{"formula": "W Σ5 (001) twist GB (bcc) with B", "case": "solute coverage of one atom per 1.00 nm²", "xc": "DFT-PBEsol", "remark": "the same calculation in r2SCAN missed its lab check", "solute trapping energy at the most stable trap site relative to an interstitial site in bulk W, negative if trapped [eV]": -4.32}